{"compound": "GeSb4Se7", "space_group": "P-3m1, no. 164", "system": "external pressure of 4 GPa", "method": "rev-vdW-DF2", "volume per atom [Å³ per atom]": 24.4}
{"compound": "Sr3NiN3", "space_group": "Cmcm, no. 63", "method": "MACE-MPA-0 (machine-learned potential)", "volume per atom [Å³ per atom]": 17.9}